Computed values

- a-Ga-Zn-O (cation ratio Ga:Zn = 2:1), O atom (bonded to 2 Ga and 1 Zn; 3.92 Å from the defect) at an O vacancy (charge +2; the missing O was bonded to 2 Ga and 2 Zn; nearest metals Ga at 2.2 Å, Zn at 2.4 Å, Ga at 2.4 Å, Zn at 2.7 Å and Zn at 2.8 Å): DFT (r2SCAN) (remark: not checked against measurements; a learned potential made the glass; without the cell's charged background, about 0.2 eV higher per unit of positive charge; with the core hole its sign may differ) O 1s binding energy shift in the initial-state approximation, relative to the O mean in the pristine film -0.37 eV, initial-state chemical shift of the O 1s XPS binding energy from the same atom's defect-free value 0.04 eV
- a-InGaZnO (In:Ga:Zn = 2:1:3), O atom (bonded to 1 In and 3 Zn; 3.12 Å from the defect) at an O vacancy (charge +2; the missing O was bonded to 3 In and 1 Zn; nearest metals In at 2.3 Å, In at 2.3 Å, In at 2.4 Å, Zn at 2.8 Å and Zn at 3.3 Å): DFT (r2SCAN) (remark: not checked against measurements; a learned potential made the glass; without the cell's charged background, about 0.2 eV higher per unit of positive charge; with the core hole its sign may differ) O 1s binding energy shift in the initial-state approximation, relative to the O mean in the pristine film -0.04 eV, initial-state chemical shift of the O 1s XPS binding energy from the same atom's defect-free value 0.12 eV
- a-InGaZnO₄, O atom (bonded to 3 In and 1 Zn; 3.48 Å from the defect) at interstitial H (charge +1; as a hydroxyl; nearest metals Zn at 2.6 Å, In at 2.6 Å, Ga at 2.6 Å, In at 2.7 Å and Zn at 2.8 Å): DFT (r2SCAN) (remark: not checked against measurements; a learned potential made the glass; includes a lasting rearrangement of the glass; without the cell's charged background, about 0.2 eV higher per unit of positive charge; with the core hole its sign may differ) O 1s binding energy shift in the initial-state approximation, relative to the O mean in the pristine film -0.38 eV, initial-state chemical shift of the O 1s XPS binding energy from the same atom's defect-free value -0.21 eV